compound & space group & functional & volume [Å³/atom] \\
\hline
CeRhIn$_5$ & P4/mmm & r²SCAN & 23.6 \\
Ni$_2$PdSe$_6$ & C2/m & r2SCAN+rVV10 & 18.7 \\
GdLuS$_3$ & Cmcm & r²SCAN & 22.3 \\
Y$_5$Bi$_4$S & I4/m & r2SCAN+rVV10 & 29.1 \\
Na$_3$TiV$_3$O$_8$ & C2/m & r2SCAN+U & 11.2 \\
Co$_2$Ni$_7$Pt$_2$ & C2/m & r²SCAN & 11.6 \\
V3SeBr7 & Cm & r2SCAN+U+rVV10 & 26.0 \\
Zr$_4$InAlC$_2$ & P-6m2 & r²SCAN & 17.9 \\
TaPd$_5$Al$_2$ & I4/mmm & r²SCAN & 14.7 \\
Pd$_9$Au$_2$Sn & P4/mmm & r²SCAN & 15.7 \\
CoPd$_2$Te$_6$ & P-31m & r2SCAN+rVV10 & 23.8 \\
K$_2$Cr$_3$S$_6$ & C2/m & r²SCAN & 21.5 \\
Y$_2$Co$_4$AlGe$_3$ & P-4m2 & r²SCAN & 15.8 \\
C$_{12}$H$_{17}$PS$_3$ & P2$_1$ & r2SCAN+rVV10 & 10.1 \\
CaZn6 & Pnma & r²SCAN & 16.3 \\
Li$_2$Sr$_3$Tl & P-3m1 & r²SCAN & 35.5 \\
Ag$_3$TcBr$_6$Cl$_2$ & C2/m & r2SCAN+rVV10 & 26.2 \\
K$_4$HgF$_6$ & R-3c & r²SCAN & 17.9 \\
Cu2AgIn & Fm-3m & r²SCAN & 15.3 \\
Mg$_4$Ir$_3$Zn & I4/mmm & r²SCAN & 15.1 \\
Ti$_3$Nb$_2$B$_6$ & Cmmm & r²SCAN & 10.3 \\
C$_{20}$H$_{14}$N$_2$O & P-1 & r2SCAN+rVV10 & 9.8 \\
ThZnAsN & R-3m & r²SCAN & 19.2 \\
Fr$_5$KBr$_6$ & C2/m & r2SCAN+rVV10 & 47.2 \\